DFT results

Crystal & Space group & Case & Functional & Remark & Defect formation energy [eV] \\
\hline
Ba3NbFe2O9 & P-3m1 & neutral Ba vacancy (site 1 of 2), 30-atom cell, from the pure elements & HSE06 & doubtful: it includes the strain energy of another functional's geometry & 9.51 \\